DFT results

- MgCdZn2Te4 (space group I-4): HSE computed electronic band gap 2.32 eV
- BaNb3Te3 (space group P63/m): r2SCAN+rVV10 total magnetic moment per atom 0.00 Bohr magnetons per atom